Computed values

According to DFT-r2SCAN, a near-interface oxygen vacancy in the HfO2/In-terminated InP(001) stack (0.3 Å into the amorphous HfO2 from interface 1, the upper cation-terminated (001) face of InP against HfO2, at a site bonded to 1 Hf + 2 In) (remark: one site in one model; shallow levels aren't counted; includes a wider rearrangement of the stack; a lower structure may be missing) has a stable charge from the valence band maximum to the conduction band minimum of InP of 2 e.